Computed values

harmonic transition-state theory on RPBE//rev-vdW-DF2 run on the reaction CH2CO* + O* → CHCO* + OH* on Co(0001) finished: log10(k_f/s⁻¹) at 200 °C, per site at unit coverages = 3.7, log10(k_f/s⁻¹) at 300 °C, per site at unit coverages = 5.3, log10(k_f/s⁻¹) at 400 °C, per site at unit coverages = 6.6, log10 of the backward rate constant in site⁻¹ s⁻¹ at 300 °C and unit coverages = 3.0
harmonic transition-state theory on optB88-vdW//rev-vdW-DF2 run on bond scission of adsorbed CH3CNHCH3 that gives CH3CNHCH2* and H* on iridium (111) (remark: the same calculation in rev-vdW-DF2 missed its lab check on barriers) finished: log10(k_f/s⁻¹) at 200 °C = 4.6, log10(k_f/s⁻¹) at 300 °C = 6.3, log10(k_f/s⁻¹) at 400 °C = 7.4, log10 of the backward rate constant in site⁻¹ s⁻¹ at 300 °C and unit coverages = 3.4